DFT results

Formula	Symmetry	Functional	Result
Mg6PtAu2	#71	r²SCAN	product of resistivity and electron mean free path along the least favourable axis 12.3 ×10⁻¹⁶ Ω m²
Cu	#166	r²SCAN	450 nm reflectance 62 %; 550 nm reflectance 68 %; 633 nm reflectance 70 %; 650 nm reflectance 69 %
TiNi4Zn	#216	r²SCAN	atomic volume 11.8 Å³/atom
V4Al23	#194	r²SCAN	V 3d PDOS per atom integrated over occupied states 4.2; V 3d-band center vs. EF (occupied states) -1.91 eV; Al 3p PDOS per atom integrated over occupied states 2.1; Al 3p-band center vs. EF (occupied states) -4.21 eV
Sc3NiSi3	C2/m	r²SCAN	PDOS(EF) of scandium 3d orbitals per eV per atom of Sc 0.66; PDOS(EF) of nickel 3d orbitals per eV per atom of Ni 0.44; PDOS(EF) of silicon 3p orbitals per eV per atom of Si 0.20
Ti3Zn	Pm-3n	r²SCAN	interband part of Im ε(ω) at a photon energy of 3 eV 10; interband part of Im ε(ω) at a photon energy of 5 eV 9.6
Pd2OF3	#6	r²SCAN	Drude plasma energy ħΩ_p 1.08 eV; Fermi velocity vF (rms) 2.38 ×10⁵ m/s; bulk resistivity × electron mean free path 113 ×10⁻¹⁶ Ω m²; min. plasma freq. 0.64 eV; maximum plasma frequency 1.60 eV; resistivity–mean free path product along the best axis 65.0 ×10⁻¹⁶ Ω m²
Ba3PuZr2O9	#164	r²SCAN+U	E_hull 18 meV per atom; calculated density 6.96 g/cm^3
Pt2FeAl	#123	r²SCAN	bulk elastic modulus 210 GPa
MnIr5Al6	Cmmm	r²SCAN	Drude plasma energy ħΩ_p 2.99 eV; Fermi velocity vF (rms) 4.82 ×10⁵ m/s; bulk resistivity × electron mean free path 29.7 ×10⁻¹⁶ Ω m²; min. plasma freq. 2.42 eV; maximum plasma frequency 3.72 eV; resistivity–mean free path product along the best axis 20.7 ×10⁻¹⁶ Ω m²
ScZnGe	#194	r²SCAN	minimum zinc–germanium bond distance d_min 2.45 angstrom; minimum scandium–zinc bond distance d_min 2.76 angstrom; minimum scandium–germanium bond distance d_min 2.87 angstrom
La3RuPt2Sn3	#189	r²SCAN	ħω_p (intraband, unscreened) 3.01 eV; lowest of the three principal unscreened plasma energies 2.93 eV; lowest plasmon excitation energy 13.33 eV; solar absorptivity of the opaque material 51 %; light transmittance τv of a 10 nm layer 27 %; width of the hyperbolic region 0.00 eV
Ba2MgGa7	#115	r²SCAN	450 nm reflectance 60 %; 550 nm reflectance 57 %; 633 nm reflectance 59 %; 650 nm reflectance 58 %
CeCr6S8	#148	r²SCAN	largest on-site spin moment (sphere-integrated) 2.88 Bohr magnetons
SrCa2LaPd	#123	r²SCAN	11 component of the elastic stiffness tensor in Voigt notation 47.3 GPa; 12 component of the elastic stiffness tensor in Voigt notation 13.6 GPa; 13 component of the elastic stiffness tensor in Voigt notation 18.5 GPa; 33 component of the elastic stiffness tensor in Voigt notation 68.9 GPa; 44 component of the elastic stiffness tensor in Voigt notation 16.2 GPa; 66 component of the elastic stiffness tensor in Voigt notation 11.2 GPa
Al2Se5	C2/m	r²SCAN+rVV10	electron effective mass 0.33 m_e